Computed values

single Pt adatom on Ta(110) with both in-plane lattice constants reduced by 3% / transition-state theory on r2SCAN+rVV10 (remark: not checked against measurements) / single-path hopping rate in the most favorable direction at 25 °C: 10 s⁻¹ / single-path hopping rate in the most favorable direction at 100 °C: 1700 s⁻¹ / single-path hopping rate in the most favorable direction at 250 °C: 590000 s⁻¹ / single-path hopping rate in the most favorable direction at 400 °C: 1.5e+07 s⁻¹